We ran a mean-field microkinetic model on rev-vdW-DF2 (worse than guessing on published processes) on Rh deposition on an Rh(211) substrate by thermal ALD with sequential exposures to Rh(CH2CHCH2)3 and then N2H4 (doses: 10 Pa for 2 s then 100 Pa for 10 s, with 5 s purges) (remark: this model missed its lab check; every site acts as a step edge in the model; the precursor already loosens a ligand as it lands; the model has no sink for the precursor's carbon, so any that stays limits growth; self-limited growth, with solid C favoured) and found that its net growth per cycle of rhodium at a deposition temperature of 200 °C is 0.76 atoms/nm² and its net growth per cycle of rhodium at a deposition temperature of 300 °C is 1.9 atoms/nm².